Calculated properties

Crystal, System, Functional, Remark, Result
4H-silicon carbide, "Ge(C) defect, Wyckoff 2b site, 4-fold coordinated by Si, mean neighbour distance 1.88 Å", DFT (r2SCAN), -, "net atomic charge of Ge from Bader analysis, defect charge state +1 -1.85 e; net atomic charge of Ge from Bader analysis, defect charge state 0 -2.22 e"
indium antimonide-I, Ge(In) defect, r2SCAN+rVV10, -, "net atomic charge of Ge from Bader analysis, defect charge state +1 0.08 e"
tetragonal perovskite barium titanate, Ge(Ba) defect, DFT (r2SCAN), the perfect host is probably unstable at 0 K, "net atomic charge of Ge from Bader analysis, defect charge state +2 2.28 e; net atomic charge of Ge from Bader analysis, defect charge state +1 1.83 e; net atomic charge of Ge from Bader analysis, defect charge state 0 1.33 e"
LiNbO3-type lithium tantalate, Ge(Ta) defect, DFT (r2SCAN), -, "net atomic charge of Ge from Bader analysis, defect charge state +3 2.53 e; net atomic charge of Ge from Bader analysis, defect charge state -1 2.56 e; net atomic charge of Ge from Bader analysis, defect charge state -3 1.52 e"